According to DFT (PBEsol), ZrO<sub>2</sub>, tetragonal, S.G. P42/nmc, 6.25% of cation sites occupied by Sn (cell and ions relaxed to zero stress, single Zr<sub>30</sub>Sn<sub>2</sub>O<sub>64</sub> SQS cell) (remark: not checked against measurements) has a mean optical permittivity of 5.56.
According to r2SCAN meta-GGA, ZrO<sub>2</sub>:Ca,Nb (3.12 and 6.25 cat%, respectively) in the monoclinic P21/c phase (cell and ions relaxed to zero stress, single Zr<sub>29</sub>Nb<sub>2</sub>CaO<sub>64</sub> SQS cell) (remark: not checked against measurements) has a mean optical permittivity of 4.92.
According to DFT-LDA, La,F-codoped polar orthorhombic Hf<sub>0.5</sub>Zr<sub>0.5</sub>O<sub>2</sub> (Pca2₁) with La on 6.25% of cation sites and F on 3.12% of anion sites (cell and ions relaxed to zero stress, single Hf<sub>15</sub>Zr<sub>15</sub>La<sub>2</sub>O<sub>62</sub>F<sub>2</sub> SQS cell) (remark: not checked against measurements) has a mean optical permittivity of 5.23.
At the r2SCAN meta-GGA level, tetragonal (P42/nmc) Hf0.5Zr0.5O2 with Al on 6.25% of the cation sites and compensating vacancies on 1.56% of the O sites (clamped to the polar phase's (111) plane at +1% biaxial strain, in its own lowest orientation, one quasi-random Hf15Zr15Al2O63 cell) (remark: not checked against measurements; the tetragonal cell is distorted, and is tetragonal only on average) shows a mean optical permittivity of 4.76.